Simulation summary

Q: What does LDA give for Ag2ZnIn2S5 (P3m1) (+4.5% equibiaxial strain in (0001), other strain components zero)?
A: The DOS within ~0.4 eV of EF is 0.350 states/eV per atom.

Task: estimate the PBEsol result for IrIn6Si2O8 (Fm-3m) (-3.6% (001) biaxial strain) (remark: doubtful).
Answer: DOS within ~0.4 eV of EF 0.139 states/eV per atom

Task: estimate the PBE+U result for CuInSnO4 (Pmc21) (remark: doubtful).
Answer: DOS within ~0.4 eV of EF 0.073 states/eV per atom

Task: estimate the LDA result for LiCdGa2 (P2/m).
Answer: DOS within ~0.4 eV of EF 0.338 states/eV per atom

Q: What does PBEsol give for Ti3Al3C5 (P63/mmc)?
A: The DOS within ~0.4 eV of EF is 0.133 states/eV per atom.

Q: What does PBE+D3 give for AlGaNSb (Pc)?
A: The DOS within ~0.4 eV of EF is 0.126 states/eV per atom.

Task: estimate the PBEsol result for Ru3RhAl4 (P4/mmm) (P4/mmm configuration, 50% heteroatomic pairs) (remark: doubtful).
Answer: DOS within ~0.4 eV of EF 0.587 states/eV per atom

Task: estimate the PBEsol result for Au3InSn4 (P-3m1) (-2.25% equibiaxial strain in (11-20), other strain components zero).
Answer: DOS within ~0.4 eV of EF 0.405 states/eV per atom, strain energy 11.60 meV per atom and half-trace of the in-plane stress tensor (compression negative) -3.630 GPa

Task: estimate the RPBE result for Co3NiSi8 (Cmmm).
Answer: DOS within ~0.4 eV of EF 0.264 states/eV per atom

Q: What does PBE give for EuSrO2 (P2/m) (+3.6% strain applied along the [001] axis)?
A: The DOS within ~0.4 eV of EF is 0.541 states/eV per atom, the spin polarization ratio near the Fermi energy is 81.79 %, the maximum site-projected spin moment is 6.602 Bohr magnetons, the strain energy is 9.407 meV per atom and the uniaxial tensile stress (negative in compression) is 5.076 GPa.

Q: What does WC give for MoCu5 (R-3c)?
A: The DOS within ~0.4 eV of EF is 0.790 states/eV per atom.

Q: What does r2SCAN give for ordered HfW0.5Mo0.5Si4 (Cmm2) (lattice fixed to that of Ta2WMoSi8)?
A: The DOS within ~0.4 eV of EF is 0.346 states/eV per atom.